Computed values

Task: estimate the DFT-r2SCAN result for LiMg3Rh2 (P-3m1).
Answer: absorption of a small sphere in water (400 to 700 nm) 24 μm²/μm³ and absorption of a small sphere in water (700 to 1350 nm) 5.2 μm²/μm³